First-principles data

| Compound | Symmetry | System | Theory | Work function [eV] | observed |
|---|---|---|---|---|---|
| C54 titanium disilicide(001) surface | Fddd | 6.4 Å thick layer | GGA-PBEsol | 3.83 | TiSi2 (Fddd): work function 3.95 eV |